Simulation summary

## SnGe5N8 in Pm, +2.4% biaxial strain in the (001) plane
PET-OMat-S (machine-learned potential) results
strain-induced change in total energy: 12.17 meV/atom
average in-plane stress (σxx + σyy)/2 (tensile > 0): 5.913 GPa

## ordered Zr0.5Ti0.5Se2, sheet
MS2 results
remark: doubtful
work function Φ: 5.39 eV